hexagonal C1 Hf1 Sb1 Ti1 [P-6m2] by PBEsol => lowest optical phonon at the zone centre (negative if imaginary) 69.25 cm⁻¹, resistivity from phonons at 300 K (in the basal plane) 19.61 μΩ cm, resistivity from phonons at 300 K (along c) 42.14 μΩ cm, electron-phonon coupling constant λ 0.528, electrons' mean free path at 300 K 5.098 nm
orthorhombic Co1 I1 Te1 [Pmmn], under uniaxial strain of +2.4% in the [100] direction, other dimensions fixed by LDA => lowest optical phonon at the zone centre (negative if imaginary) 54.51 cm⁻¹
tetragonal barium sulphate [I4_1/amd] by PBEsol => lowest optical phonon at the zone centre (negative if imaginary) 72.98 cm⁻¹, mean electronic relative permittivity 2.749, long-wavelength refractive index (mean over directions) 1.658, birefringence (extraordinary less ordinary index) 0.103; vs measured: BaSO4 (baryte, Pnma): refractive index = 1.648 (at 589.3 nm, birefringent), size of the birefringence = 0.012 (single crystal, at 589 nm)
monoclinic Ga2 Se1 Te2 [Cc], -0.5% (010) biaxial strain by PBEsol => lowest optical phonon at the zone centre (negative if imaginary) 36.35 cm⁻¹
TeS2 [C2], +2.25% shear strain between [001] and [010] by HSE06+D3 => lowest optical phonon at the zone centre (negative if imaginary) 108.4 cm⁻¹
cubic Al1 Au1 Ir1 Zr1 [F-43m] by HSE06 => lowest optical phonon at the zone centre (negative if imaginary) -35.22 cm⁻¹
tetragonal Li1 Sb1 Sr1 [P4/nmm] by SOGGA => lowest optical phonon at the zone centre (negative if imaginary) 73.55 cm⁻¹
chalcopyrite beryllium silicon nitride by PBEsol => lowest optical phonon at the zone centre (negative if imaginary) 433.4 cm⁻¹, mean lattice thermal conductivity at 300 K 183.4 W/(m K), lattice thermal conductivity across the c axis at 300 K 172.1 W/(m K), lattice thermal conductivity along the c axis at 300 K 206.0 W/(m K), mean lattice thermal conductivity at 300 K with a single isotope of each element 192.2 W/(m K)
tetragonal scandium orthotantalate [I4_1md], constrained to the IrTaO4 lattice by r2SCAN => lowest optical phonon at the zone centre (negative if imaginary) 94.29 cm⁻¹, mean electronic relative permittivity 4.766, long-wavelength refractive index (mean over directions) 2.183, birefringence (extraordinary less ordinary index) 0.064
tetragonal Al2 Ga1 P3 [I-4m2] by r2SCAN => lowest optical phonon at the zone centre (negative if imaginary) 104.3 cm⁻¹, mean lattice thermal conductivity at 300 K 47.15 W/(m K), lattice thermal conductivity across the c axis at 300 K 53.08 W/(m K), mean lattice thermal conductivity at 300 K with a single isotope of each element 48.29 W/(m K)
orthorhombic In2 La1 Pd1 Si1 [Imm2] by HSE06 => lowest optical phonon at the zone centre (negative if imaginary) 38.89 cm⁻¹
MgPb2Br5Cl [Cm] by PET-OMat-S (machine-learned potential) => lowest optical phonon at the zone centre (negative if imaginary) 20.80 cm⁻¹
tetragonal ordered In0.8Ga0.2P [I-4], under uniaxial strain of -4.5% in the [100] direction, other dimensions fixed by r2SCAN => lowest optical phonon at the zone centre (negative if imaginary) 78.66 cm⁻¹
hexagonal zinc telluride [P6_422] by SevenNet-0+D3(BJ) (machine-learned potential) => lowest optical phonon at the zone centre (negative if imaginary) 32.19 cm⁻¹
rhombohedral As1 Bi3 In4 [R3m] by PBEsol => lowest optical phonon at the zone centre (negative if imaginary) 20.15 cm⁻¹
cubic Ga1 Mg7 [Fm-3m] by PET-MAD-S 1.6 (machine-learned potential) => lowest optical phonon at the zone centre (negative if imaginary) 93.51 cm⁻¹